## Cu2Al3, (0001) thin film, thickness ≈ 10 Å, Ir substituted for the outermost Al
DFT-PBE results
average DOS within approximately ±0.2 eV of the Fermi level: 0.586 states/eV per atom